Calculated properties

aqueous cleavage of the As-O bond of As(OH)2-OAs(OH)2 (a cluster model of the native oxide of a III-V compound of As) by OH⁻, 3 additional explicit H₂O, etchant at 1 mol L⁻¹, associative reaction path by LC-ωPBE-D3(BJ)/SMD//B3LYP-D4 (remark: this method missed its lab check; no saddle was found, so a constrained structure stands in for it; in ωB97M-V/SMD it lies below a neighboring minimum, so is no barrier from that side) -> Gibbs energy of the second transition state relative to the separated reactants (As-O breaks, 25 °C) 38.6 kJ/mol
aqueous cleavage of the Si-Sb bond of SiH2(OH)-SbH2 (a cluster model of antimony-doped silicon) by acid hydrolysis with H3O⁺, 3 additional explicit H₂O, etchant at 1 mol L⁻¹, associative reaction path by ωB97M-V/C-PCM//B3LYP-D4 (remark: this method missed its lab check; no saddle was found, so a constrained structure stands in for it; probably too high, as the hydronium must stay beside the bond) -> Gibbs energy of the second transition state relative to the separated reactants (Si-O forms, 25 °C) 125.9 kJ/mol
Si(OSiH3)(OH)F-OSiH3 + HF2⁻ + NH4⁺ reaction (aqueous, Si-O cleavage, SiO2 cluster model), 1 M pre-complexed etchant, +3 explicit H2O, associative route by LC-ωPBE-D3(BJ)/SMD//B3LYP-D4 (remark: this method missed its lab check; in ωB97M-V/SMD it lies below a neighboring minimum, so is no barrier from that side; the vibrations don't confirm a saddle) -> Gibbs energy of the second transition state relative to the separated reactants (H transfer, 25 °C) 33.2 kJ/mol
Si nitride Si-N bond cleavage by H2F3⁻ (Si(NH2)F2-N(SiH3)2 cluster, aqueous phase), 3 additional explicit H₂O, etchant at 1 mol L⁻¹, associative reaction path by r²SCAN-D4/SMD//B3LYP-D4 (remark: this method missed its lab check; in ωB97M-V/SMD it lies below a neighboring minimum, so is no barrier from that side) -> Gibbs energy of the second transition state relative to the separated reactants (2 H transfers, 25 °C) -17.4 kJ/mol
HF-induced splitting of Ti(OH)F2-OTi(OH)3 (TiO2 model cluster) at its Ti–O bond under aqueous conditions, with 3 extra explicit water molecules and 1 M etchant, route where the new group first attaches to the metal by PBE0-D3(BJ)/SMD//B3LYP-D4 (remark: this method missed its lab check; no saddle was found, so a constrained structure stands in for it; includes the metal's uptake of water; the metal may hold too few waters; forms with a further bridge, which can be much lower, were left out) -> Gibbs energy of the second transition state relative to the separated reactants (Ti-O breaks, 25 °C) 23.1 kJ/mol
HCl-induced splitting of GaCl2(H2O)-NH2 (GaN model cluster) at its Ga–N bond under aqueous conditions, 3 extra explicit H2O, [preassociated etchant] = 1 M, via initial coordination of the entering group to the metal by LC-ωPBE-D3(BJ)/SMD//B3LYP-D4 (remark: this method missed its lab check; includes the metal's uptake of water; the metal may hold too few waters) -> Gibbs energy of the second transition state relative to the separated reactants (Ga-N breaks and H transfer, 25 °C) 34.2 kJ/mol
reaction of F⁻ with the Si(SiH3)3–Br cluster model of halogen-etched Si that breaks the Si–Br bond in water, 2 additional explicit H₂O, etchant at 1 mol L⁻¹, associative reaction path by ωB97M-V/SMD//B3LYP-D4 (remark: this method missed its lab check; no saddle was found, so a constrained structure stands in for it) -> Gibbs energy of the second transition state relative to the separated reactants (Si-Br breaks, 25 °C) -51.6 kJ/mol
aqueous HF attack breaking the Si-O bond of Si(CH2CH2CF3)(OH)2-OSiH3 (cluster model of a low-k dielectric film or a silane monolayer), 3 additional explicit H₂O, etchant at 1 mol L⁻¹, associative reaction path by ωB97M-V/C-PCM//B3LYP-D4 (remark: this method missed its lab check; in ωB97M-V/SMD it lies below a neighboring minimum, so is no barrier from that side) -> Gibbs energy of the second transition state relative to the separated reactants (H transfer, 25 °C) 53.7 kJ/mol, Gibbs energy of the third transition state relative to the separated reactants (Si-O breaks, 25 °C) 46.4 kJ/mol
aqueous cleavage of the Si-O bond of Si(OH)-O at a corner of the cube Si8O12, whose other corners bear H (a cluster model of SiO2) by HF with H3O⁺, 1 M pre-complexed etchant, +3 explicit H2O, associative route by PBE0-D3(BJ)/SMD//B3LYP-D4 (remark: this method missed its lab check; in ωB97M-V/SMD it lies below a neighboring minimum, so is no barrier from that side) -> Gibbs energy of the second transition state relative to the separated reactants (Si-O breaks and H transfer, 25 °C) 66.9 kJ/mol
the aqueous cleavage of the Si-H bond of SiH(SiH3)2-H (a cluster model of silicon) by F⁻, no further explicit waters, etchant at 1 mol/L, associative path by ωB97M-V/SMD//B3LYP-D4 (remark: this method missed its lab check; no saddle was found, so a constrained structure stands in for it; in ωB97M-V/SMD it lies below a neighboring minimum, so is no barrier from that side; with so few waters the separated reactants lie too high, so the etchant seems too reactive) -> Gibbs energy of the second transition state relative to the separated reactants (Si-H breaks, 25 °C) 61.1 kJ/mol
rupture of the Si–N linkage of Si(NHSiH3)2(NH2)-NHSiH3, a molecular model of silicon nitride, by F⁻ together with NH4⁺ in aqueous medium, 1 M pre-complexed etchant, +3 explicit H2O, associative route by r²SCAN-D4/SMD//B3LYP-D4 (remark: this method missed its lab check; in ωB97M-V/SMD it lies below a neighboring minimum, so is no barrier from that side) -> Gibbs energy of the second transition state relative to the separated reactants (H transfer, 25 °C) 18.3 kJ/mol
the aqueous cleavage of the Sn-O bond of Sn(OH)3-OIn(OH)2(H2O) (a cluster model of an oxide of In, Ga, Zn or Sn, such as IGZO or ITO) by HF with H3O⁺, 3 further explicit waters, etchant at 1 mol/L, its parts already together, a path on which the metal first binds the new group by PBE0-D3(BJ)/SMD//B3LYP-D4 (remark: this method missed its lab check; in ωB97M-V/SMD it lies below a neighboring minimum, so is no barrier from that side; includes the metal's uptake of water; the metal may hold too few waters; forms with a further bridge, which can be much lower, were left out) -> Gibbs energy of the second transition state relative to the separated reactants (2 H transfers, 25 °C) -115.5 kJ/mol
the aqueous cleavage of the Si-N bond of Si(NH2)2(OH)-NHSiH3 (a cluster model of silicon nitride) by water, 1 further explicit water, in pure water, associative path by DLPNO-CCSD(T)/CBS//B3LYP-D4 plus ωB97M-V/SMD solvation (remark: this method missed its lab check; in ωB97M-V/SMD it lies below a neighboring minimum, so is no barrier from that side) -> Gibbs energy of the second transition state relative to the separated reactants (H transfer, 25 °C) 49.5 kJ/mol, Gibbs energy of the third transition state relative to the separated reactants (H transfer, 25 °C) 49.9 kJ/mol
H2O2-induced oxidation in water of the In–P linkage in an In(OH)2(H2O)–PH2 cluster representing InP, 2 additional explicit water molecules, 1 M etchant, stepwise oxidation by ωB97M-V/C-PCM//B3LYP-D4 (remark: this method missed its lab check; no saddle was found, so a constrained structure stands in for it; includes the metal's uptake of water; the metal may hold too few waters) -> Gibbs energy of the second transition state relative to the separated reactants (In-O forms, 25 °C) -303.4 kJ/mol
aqueous oxidation of the Si-H bond of Si(OSiH3)2(SiH3)-H (a cluster model of silicon's native oxide) by H2O2 with NH3, stepwise oxidation mechanism, with 3 additional explicit waters, etchant as a preformed complex at 1 M by ωB97M-V/SMD//B3LYP-D4 (remark: this method missed its lab check; probably too high, as this functional overestimates saddles with a long O-O bond) -> Gibbs energy of the second transition state relative to the separated reactants (H-O forms, Si-H breaks, O-O breaks and H transfer, 25 °C) 82.8 kJ/mol
the aqueous cleavage of the Si-N bond of Si(NH2)2(OH)-N(SiH3)2 (a cluster model of silicon nitride) by HO2⁻ (keeping its O-O bond), 3 further explicit waters, etchant at 1 mol/L, associative path by ωB97M-V/C-PCM//B3LYP-D4 (remark: this method missed its lab check; in ωB97M-V/SMD it lies below a neighboring minimum, so is no barrier from that side) -> Gibbs energy of the second transition state relative to the separated reactants (H transfer, 25 °C) 57.6 kJ/mol